Simulation summary

Task: estimate the r2SCAN+rVV10 result for a full inhibitor layer of CF3C2H4SH (bound by CF3C2H4SH + OH* → C3H4SF3* + H2O) on a-Al2O3 with a surface OH coverage of 7.2 per nm² (in-plane cell area 1.11 nm², areal density of 2.7 molecules/nm²) (remark: one patch of a glass that a learned potential made; the full layer is unfavourable at 200 °C and 100 Pa; the slab has a lower form).
Answer: mean S-Al bond length to the surface 2.30 Å, mean F-Al bond length to the surface 2.31 Å, mean Q_Bader of a molecule's largest adsorbed fragment -0.77 e and supercell dipole moment change from the uninhibited surface, positive when the positive end points to the vacuum -0.63 e Å